{"formula": "Cu solute diffusion along the fcc-Rh Σ7 (321)/[-111] symmetric tilt GB", "xc": "r2SCAN meta-GGA", "remark": "this method missed its lab check", "migration energy of the Cu–vacancy pair on Rh sites along [-111] [eV]": 0.89, "migration energy of the Cu–vacancy pair on Rh sites along [1-45] [eV]": 0.91, "Em of the Cu interstitial/interstitialcy along [-111] [eV]": 1.69}